Simulation summary

Pt(111)-supported Ti5 cluster (energetically best mounded or standing shape) was studied in r2SCAN+rVV10, where its minimum Ti-Ti interatomic distance in the cluster equals 2.56 Å, its shortest adsorbate–Pt(surface) distance equals 2.31 Å, its Bader charge transfer from the cluster to the support (positive when the cluster loses electrons) equals 4.26 e, its Σm_Hirshfeld over the cluster atoms (spin only) equals 3.0 Bohr magnetons and its cluster/support interaction energy with the isolated cluster kept at its adsorbed geometry (positive for attraction) equals 18.89 eV.